crystal  space group  case  functional  remark  density of states within about 0.2 eV of the Fermi level [states/eV per atom]
ScGeTe  P4/nmm  (100) surface, 17.2 Å film  PBEsol  -  0.513
In1 Rh4 Se8(0 0 1)  #216  15.8-Å-thick slab  r2SCAN  -  0.489
Ir3Rh  I4/mmm  (100) surface, 9.5 Å film  BLYP  -  1.176
Rh3 Ru1(0001)  #194  6.5-Å-thick slab  rev-vdW-DF2  doubtful  1.966